First-principles data

According to GGA-PBEsol, Cs2HfBr2Cl3I in Fmm2 has a longitudinal acoustic velocity (polycrystalline average) of 2.018 km s⁻¹, an aggregate shear-wave velocity V_S of 1.144 km s⁻¹ and a Debye temperature from elastic constants of 115.9 K.
At the GGA-PBEsol level, the Co-Ni-Cu compound Co₃NiCu₃ in Imm2, #44 shows a longitudinal acoustic velocity (polycrystalline average) of 5.846 km s⁻¹, an aggregate shear-wave velocity V_S of 3.064 km s⁻¹ and a Debye temperature from elastic constants of 461.9 K.
At the PET-OMAD-S (machine-learned potential) level, In2AlGa3P6 in Cm shows a longitudinal acoustic velocity (polycrystalline average) of 5.232 km s⁻¹, an aggregate shear-wave velocity V_S of 2.874 km s⁻¹ and a Debye temperature from elastic constants of 340.9 K.
According to GGA-PBEsol, the Ti-Ru-Ir-Al compound TiRuIrAl in F-43m, #216 has a longitudinal acoustic velocity (polycrystalline average) of 6.257 km s⁻¹, an aggregate shear-wave velocity V_S of 3.571 km s⁻¹ and a Debye temperature from elastic constants of 493.2 K.
According to PET-OMAD-S (machine-learned potential), YAuAgIn in F-43m has a longitudinal acoustic velocity (polycrystalline average) of 3.465 km s⁻¹, an aggregate shear-wave velocity V_S of 1.555 km s⁻¹ and a Debye temperature from elastic constants of 191.4 K.
At the GGA-PBEsol level, CoPd2 in I4/mmm shows a longitudinal acoustic velocity (polycrystalline average) of 5.407 km s⁻¹, an aggregate shear-wave velocity V_S of 2.840 km s⁻¹ and a Debye temperature from elastic constants of 398.6 K.
At the GGA-PBEsol level, MgZnGaPN4 in Pc shows a longitudinal acoustic velocity (polycrystalline average) of 7.990 km s⁻¹, an aggregate shear-wave velocity V_S of 4.439 km s⁻¹ and a Debye temperature from elastic constants of 666.3 K.
According to GGA-PBEsol, ordered Mg₀.₅Zn₀.₅Se₀.₁₂₅Te₀.₈₇₅ in Pmm2, #25 has a longitudinal acoustic velocity (polycrystalline average) of 3.754 km s⁻¹, an aggregate shear-wave velocity V_S of 1.882 km s⁻¹ and a Debye temperature from elastic constants of 202.8 K.
According to SevenNet-l3i5 (machine-learned potential), the Li-Cu compound LiCu₃ in R-3m, #166 has a longitudinal acoustic velocity (polycrystalline average) of 4.695 km s⁻¹, an aggregate shear-wave velocity V_S of 2.290 km s⁻¹ and a Debye temperature from elastic constants of 335.7 K.
According to GGA-PBEsol, the Ta-Mn-Nb-Ni compound Ta₄Mn₅NbNi₂ in C2/m, #12 has a longitudinal acoustic velocity (polycrystalline average) of 5.607 km s⁻¹, an aggregate shear-wave velocity V_S of 2.898 km s⁻¹ and a Debye temperature from elastic constants of 408.1 K.
At the SevenNet-l3i5 (machine-learned potential) level, the manganese iridium silicide Mn₂IrSi in F-43m, #216 shows a longitudinal acoustic velocity (polycrystalline average) of 4.812 km s⁻¹, an aggregate shear-wave velocity V_S of 1.181 km s⁻¹ and a Debye temperature from elastic constants of 172.3 K.
According to GGA-PBEsol, Co2Pt2Cu in Imm2 has a longitudinal acoustic velocity (polycrystalline average) of 4.709 km s⁻¹, an aggregate shear-wave velocity V_S of 2.190 km s⁻¹ and a Debye temperature from elastic constants of 314.9 K.
According to HISS, Ca₃Y₃As₂PS₃ in Cm, #8 has a longitudinal acoustic velocity (polycrystalline average) of 5.894 km s⁻¹, an aggregate shear-wave velocity V_S of 3.560 km s⁻¹ and a Debye temperature from elastic constants of 406.8 K.
At the GGA-PBEsol level, ordered Na₀.₅Li₀.₅VSe₀.₂₅S₁.₇₅ in Cm, #8 shows a longitudinal acoustic velocity (polycrystalline average) of 6.389 km s⁻¹, an aggregate shear-wave velocity V_S of 3.829 km s⁻¹ and a Debye temperature from elastic constants of 508.9 K.
According to GGA-PBEsol, the Nb-Co compound NbCo₅ in Cmmm, #65 has a longitudinal acoustic velocity (polycrystalline average) of 6.357 km s⁻¹, an aggregate shear-wave velocity V_S of 3.417 km s⁻¹ and a Debye temperature from elastic constants of 506.7 K.
At the PET-MAD-S 1.6 (machine-learned potential) level, calcium nitride fluoride in Fd-3m, #227 shows a longitudinal acoustic velocity (polycrystalline average) of 6.830 km s⁻¹, an aggregate shear-wave velocity V_S of 4.122 km s⁻¹ and a Debye temperature from elastic constants of 545.4 K.